formula & space group & theory & maximum magnetic moment on an individual atom [Bohr magnetons] & μ0M [T] & FM stabilisation energy against the most favourable competing order [meV per magnetic atom] \\
\hline
CsF6W & R-3 & HSE06+D3 & 0.44 & 0.00 & 0.0 \\